DFT results

We ran r²SCAN + T-matrix and Boltzmann transport on tin on the silicon site in β-silicon nitride (direction-averaged, at a neutral defect density of 1e20 cm^-3) (remark: this method missed its lab check; may not be converged in the phonon mesh; this method makes the pure crystal's conductivity far too high) and found that its increase in thermal resistivity at 300 K is 9.7 m K/kW.